Calculated properties

Pd<sub>2</sub>CaSi<sub>2</sub> in I4/mmm, r²SCAN geometry; LAK + Boltzmann transport with a constant mean free path (remark: the same calculation in r2SCAN missed its lab check); Hall carrier density at 295 K from the absolute value of the average Hall coefficient: 12.5 ×10²² cm⁻³; ratio of Hall mobility to mean free path (in nm) at 295 K: 0.447 cm² V⁻¹ s⁻¹
HF + Ge(OH)<sub>3</sub>(OGeF<sub>3</sub>) → GeF<sub>4</sub> + Ge(OH)<sub>4</sub> (in water), 1 M undissociated species in pure water, implicit solvent only; PBE0-D3(BJ)/SMD//B3LYP-D4 (remark: checked against only a few measurements; the continuum hydrates HF too weakly); ΔG at 25 °C: -6.4 kJ mol⁻¹
polar orthorhombic (Pca21) ZrO2 with Gd on 12.5% of the cation sites and compensating vacancies on 3.12% of the O sites, stress-free, one quasi-random Zr28Gd4O62 cell; r2SCAN+rVV10 (remark: a more distorted form of the stress-free polar phase is lower); average Born effective charge of Gd: 4.05 e; average Born effective charge of Zr: 5.30 e; average Born effective charge of O: -2.65 e
gas-phase dissociative ionization e⁻ + WOCl4(NHMe2) → WOCl3(NHMe2) + Cl⁺ + 2 e⁻; ωB97M-V//ωB97X-D3(BJ) (remark: not checked against measurements); 0 K thermochemical threshold energy: 15.17 eV
short-circuited thin-film capacitor of (001)-oriented P4mm BaTiO<sub>3</sub> contacted by the SrO planes of two SrRuO<sub>3</sub>(001) electrodes, TiO<sub>2</sub>-terminated film of 17 cation planes under -1% biaxial strain, cubic perovskite SrRuO<sub>3</sub> electrodes coherently strained to the film, sharp interfaces, monodomain; r2SCAN+rVV10 (remark: not checked against measurements); out-of-plane strain ε<sub>zz</sub> in the middle of the film (vs. bulk at the same in-plane lattice constants): -1.1 %; average out-of-plane polar off-centering of cations relative to anions in the bulk: 0.17 angstrom
baddeleyite (ZrO<sub>2</sub>), vacancy-C pair (VO–CO), charge +1, spin 1/2, on the O site with 4 Zr at a mean 2.21 Å and the O site with 3 Zr at a mean 2.09 Å, about C1 symmetry, nucleus: Zr with 6 O at 2.07 to 2.24 Å and 1 C at 2.38 Å, 2.38 Å from the atom with the most spin; HSE06 (remark: this charge is never the stable one; the isotropic part lacks core polarization); b(⁹¹Zr) (axial hf coupling, A∥ = a + 2b): -12.7 MHz
the gas-phase dissociative electron attachment e⁻ + SiCl2(NMe3) → SiCl(NMe3)⁻ (as loosely held pieces) + Cl; PBE0-D3(BJ)//ωB97X-D3(BJ) (remark: not checked against measurements); 0 K thermochemical threshold energy: 4.10 eV
isolated neutral F–Y atom pair, lowest-energy electronic solution found, vs. two non-interacting atoms; scalar-relativistic PBE0 (remark: not checked against measurements); interaction energy at a separation of 0.15 Å: 11523.4 eV; interaction energy at a separation of 0.2 Å: 6772.3 eV; interaction energy at a separation of 0.25 Å: 4276.6 eV; interaction energy at a separation of 0.3 Å: 2804.8 eV; interaction energy at a separation of 0.35 Å: 1907.8 eV; interaction energy at a separation of 0.4 Å: 1344.8 eV
Nb(110) bearing 4.9 terrace Cl per nm², etch step *NbCl3 + *Cl → NbCl4(g) (the Nb is an adatom, and takes Cl from the terrace), simulation cell with a 1.23 nm² cross-section parallel to the surface; r2SCAN+rVV10 (remark: not checked against measurements); ΔE<sub>rxn</sub> before desorption of the products: 0.38 eV; ΔE<sub>rxn</sub> with the product adsorbed in its lowest-energy form found: -0.03 eV
Zn in place of one Si atom in the top plane of the Si-terminated IrSi(011) surface, axes b < a < c; rev-vdW-DF2 (remark: this method missed its lab check on pure metals); Zn_Si defect formation energy with chemical potentials from solid Zn and solid Si: 0.85 eV; E<sub>seg</sub> (vs. equivalent site 4.5 Å deep, negative when this site is preferred): -0.81 eV
β-Si<sub>3</sub>N<sub>4</sub>, vacancy-Mg pair (VN–MgSi), +1 charge state, on the 3-fold coordinated N site (N–Si = 1.73 Å); r²SCAN; mean Bader charge on 2 N atoms at 3.3 Å from the defect centre: -2.30 e; mean Bader charge on 2 N atoms at 3.5 Å from the defect centre: -2.30 e; net Bader charge of one nitrogen atom located 3.7 Å from the centre of the defect: -2.29 e
SiO<sub>2</sub> (amorphous), reaction Si-O + HCl → Si-Cl + H-O of one molecule with one Si-O bond, lowest obtained in a survey of bonds of the same type; PBE0-D3(BJ) on r2SCAN+rVV10 geometries (remark: barely checked against measurements; a learned potential made the glass; probably about 0.2 eV too low, to judge by coupled cluster on molecules; a higher saddle may lie on the way); transition-state energy relative to the gas-phase molecule and pristine glass: 0.70 eV
clean (0001) surface of ruthenium, C atom (in C4H9S; bonded to 3 H and C) of reacted BuSH (split into C4H9S (on Ru) and H (on Ru)), adsorbate coverage of 0.99 per nm²; PBEsol ΔSCF on r2SCAN+rVV10 geometries (remark: not checked against measurements; other products may be lower); core-level C 1s binding-energy shift (relative to C bonded to 3 H and C in gaseous BuSH, after adding the adsorbate-free surface's work function): -1.04 eV
otherwise clean pseudomorphic Si<sub>0.5</sub>Ge<sub>0.5</sub>(001)-2×1 on Si (−2.0% in-plane strain), reaction BH* → B* + H* (decomposition of an adsorbed fragment; the group's H moves to a surface Ge atom that is bonded to its site) bridging neighbouring atoms of two dimers in one row (Si and Si), cell cross-section 2.36 nm² parallel to the surface; rev-vdW-DF2//r2SCAN+rVV10 (remark: r2SCAN+rVV10 missed its lab check on barriers; one random arrangement of the alloy; the reference surface relaxed to a lower form; the surface rearranged as it relaxed); energy barrier: 1.95 eV; ΔE‡_rev: 1.25 eV
gas-phase dissociative electron attachment e⁻ + RhCp(CO)(NMe3) → Rh(CO)(NMe3) + Cp⁻; ωB97M-V//ωB97X-D3(BJ) (remark: not checked against measurements); 0 K thermochemical threshold energy: 1.19 eV
Rh(C<sub>2</sub>H<sub>5</sub>)(PF<sub>3</sub>)<sub>2</sub>* dissociation into Rh(PF<sub>3</sub>)<sub>2</sub>* and C<sub>2</sub>H<sub>5</sub>* on Rh(111); r2SCAN+rVV10//rev-vdW-DF2 (remark: the same calculation in rev-vdW-DF2 missed its lab check; the slab's lower magnetic state isn't used); barrier height from the adsorbed reactant to the transition state: 0.46 eV
diamond cubic Si, interstitial B atom (B<sub>i</sub>), charge state +1, free-carrier scattering neglected; HSE06 (partly with r2SCAN force constants) + T-matrix and Boltzmann transport (remark: the same calculation in r2SCAN missed its lab check on dopants that give free carriers; from a small supercell, whose images affect the defect strongly); critical defect density n<sub>c</sub> for a 10% loss of lattice thermal conductivity (LTC) at room temperature: 1.5e+19 per cm³; critical defect density n<sub>c</sub> for a 50% loss of lattice thermal conductivity (LTC) at room temperature: 4.2e+20 per cm³
OH adsorbed on hydroxylated wurtzite ZnO(10-10), with 3.0 terminal OH, 3.0 bridging OH and 3.0 H2O per nm², 0.75 intact molecules per nm²; HSE06-D3//r2SCAN+rVV10 (remark: not checked against measurements; the gap nearly closes, so it's sensitive to the cell and method; at best metastable, as a reacted form is lower in r2SCAN+rVV10); binding energy to the surface (negative if bound): -0.01 eV
4H-SiC in P6<sub>3</sub>mc, F-F pair (F<sub>i</sub>–F<sub>i</sub>), 4H polytype, charge 0, atom: F with 3 Si at 1.84 to 2.06 Å, 1 F at 2.13 Å and 5 C at 2.31 to 2.34 Å, part of the defect; r2SCAN ΔSCF (remark: such values missed their lab check, which had only other elements); F 1s core-level binding energy shift relative to substitutional F on the C site in charge state +1: -2.08 eV; F 1s initial-state CLS vs. F_C (q = +1): -2.25 eV; core-hole screening contribution to the F 1s binding-energy shift with respect to substitutional F_C with charge +1: 0.17 eV
amorphous SiO<sub>2</sub> capped with amorphous Al<sub>2</sub>O<sub>3</sub>, O atom (bonded to 3 Al at 1.73 to 1.91 Å; 2.2 Å from the defect's centre; 5.2 Å into the amorphous Al2O3 from the interface) at an O vacancy (charge 0; 4.4 Å into the amorphous Al2O3 from the interface) in a stack; HSE06 ΔSCF (remark: atoms' shifts narrowly missed their lab check; one small model of the interface; includes a wider rearrangement of the stack; atoms move off their sites); O 1s CLS vs. the same atom with the defect absent: -0.60 eV
an adlayer of CH3C on Pt(111), 1.29 nm² cell; RPBE//rev-vdW-DF2; integral formation energy per adsorbate at 9.3 nm⁻², CH<sub>4</sub>(g)/H<sub>2</sub>(g) references: 2.68 eV; integral formation energy per adsorbate at 10.1 nm⁻², CH<sub>4</sub>(g)/H<sub>2</sub>(g) references: 2.86 eV; integral formation energy per adsorbate at 10.9 nm⁻², CH<sub>4</sub>(g)/H<sub>2</sub>(g) references: 3.04 eV
bare (-111) surface of the monoclinic polymorph of HfO<sub>2</sub>, ordered monolayer of the phosphonic acid C11H26NO3P (R-PO(OH)2 → RPO3H* + H*, R = 11-aminoundecyl, H* on a surface anion), surface density 4.58 molecules per nm², 2 in each cell; r2SCAN+rVV10 on rev-vdW-DF2 geometries (remark: not checked against measurements; a proton has passed between the heads, so the equation gives their average form); reaction energy per molecule relative to the uncoated surface and gas-phase molecules (negative = favorable): -3.87 eV
BHCl<sub>2</sub>(a) → BCl<sub>2</sub>(a) + H(a) on the Ni(111) facet; harmonic transition-state theory on optB88-vdW//rev-vdW-DF2 (remark: the same calculation in rev-vdW-DF2 missed its lab check on barriers); log10 k<sub>f</sub>(200 °C) in s⁻¹: 12.0; log10 k<sub>f</sub>(300 °C) in s⁻¹: 12.4; log10 k<sub>f</sub>(400 °C) in s⁻¹: 12.6; log10(k<sub>rev</sub>/s⁻¹) at 300 °C, per site at unit coverages: 10.0; reactive sticking coefficient at 300 °C (log10): 0.0
gaseous CHClI2, name: chlorodiiodomethane; ωB97M-V//ωB97X-D3(BJ) (remark: not checked against measurements; spin-contaminated; not a one-electron transition, so may not be a spectrum's first strong band); anion VDE (anion is a weakly bound complex of fragments): 3.36 eV